DFT results

HISS gives cubic AlHfO$_6$Sr$_2$ (Fm$\bar{3}$m) a calculated band-gap energy of 0.0 eV.

PBEsol gives orthorhombic Ca$_2$Cu$_3$ (Immm) a lowest q = 0 optical phonon frequency ν$_{opt}$ (minus sign if imaginary) of 90.73 1/cm, a total EPC strength λ of 0.228 and a mean free path of electrons at room temperature of 11.98 nm.

PBEsol gives monoclinic CoGeRh$_2$Y$_2$ (C2/m) an average volume per atom of 17 Å^3/atom.

r2SCAN gives Nb2PtAl3 (Cmmm) (+1% biaxial strain in the (001) plane) an average volume per atom of 16 Å^3/atom.

HSE06 gives orthorhombic Co$_2$N (Pnnm) (+1.8% shear strain between [001] and [100]) a lowest q = 0 optical phonon frequency ν$_{opt}$ (minus sign if imaginary) of 152.2 1/cm.

DD-RSH-CAM predicts that tetragonal AgK$_5$O$_2$S (P4/mmm) has a calculated band-gap energy of 4.6 eV.

r2SCAN gives orthorhombic Fe$_3$Ge$_3$Hf$_2$Ru$_3$Ti (Imm2) a mean Hf–neighbor distance (8 nearest neighbors) of 2.633 Å.

HSE06 predicts that cubic Ni$_2$Ti (Fd$\bar{3}$m) (-1.6% uniaxial strain along [001]) has a density of electronic states g(E) within roughly 0.2 eV on either side of the Fermi level of 0.544 states/eV per atom, a strain-induced change in total energy of 2.306 meV/atom and a σ$_{uniaxial}$ (tensile > 0) of -3.800 GPa.

r2SCAN gives monoclinic Cd$_2$Cs$_4$SSe$_3$ (Cm) a maximum zone-centre vibrational frequency of the computational cell of 245.0 1/cm and a mixing enthalpy with respect to Ibam Cs$_2$CdS$_2$ and Ibam Cs$_2$CdSe$_2$ of 1.555 meV/atom.

HSE06 gives Ir2Rh2Cu (Cm) a bulk modulus B of 296 GPa.

evGW0@r2SCAN gives Cd2HgZnS4 (R3m) a calculated direct gap E$_g$,dir of 1.562 eV.

r2SCAN+D3(BJ)-ATM gives YAsV2O8 (I-4m2) a lowest q = 0 optical phonon frequency ν$_{opt}$ (minus sign if imaginary) of -243.0 1/cm, an orientationally averaged electronic relative permittivity ε$_r$,∞ of 5.508, a static refractive index n(0) averaged over directions of 2.347 and a Δn (n$_e$ − n$_o$) of 0.300.

TM predicts that rhombohedral LaNaTe$_2$ (R$\bar{3}$m) has an average volume per atom of 33 Å^3/atom.

PET-MAD-S 1.6 (machine-learned potential) gives Sn5C4Ge (I-4m2) (remark: without LO-TO splitting) a top zone-centre optical mode of 609 1/cm.

PBEsol predicts that trigonal Cd$_3$S$_4$Se$_2$Zn$_3$ (P3m1) has a hole effective mass m$_h$* harmonically averaged over directions of 0.318 mₑ, a G$_{Hill}$ of 22.05 GPa, an E$_{Hill}$ of 59.33 GPa, a stiffness matrix element C11 of 92.41 GPa and a stiffness matrix element C12 of 50.09 GPa.

PBEsol predicts that rhombohedral CoNi (R$\bar{3}$m) (remark: without LO-TO splitting) has a top zone-centre optical mode of 297 1/cm.